Calculated properties

Compound, Symmetry, Functional, Result
RhCo, Imma, PBE, density 10.55 g/cm³; mean distance to the nearest neighbour 2.609 Å; lattice constant a 5.253 Å; lattice constant b 7.437 Å; lattice constant c 5.218 Å
trigonal LaPIn₂O₆, P3̄m1, PBEsol, density 5.844 g/cm³; mean distance to the nearest neighbour 2.153 Å; lattice constant a 3.646 Å; lattice constant c 12.23 Å; mean distance from the P site to its 6 nearest neighbours 2.239 Å